When ZnSrBaSeO6 (space group F-43m, cubic) is calculated with PBEsol+D3(BJ) (remark: doubtful: the cell and its end members may not have kept one structure), the ΔH_mix relative to Ba2ZnSeO6 (Fm-3m) and Sr2ZnSeO6 (Fm-3m) is 10.51 meV atom⁻¹.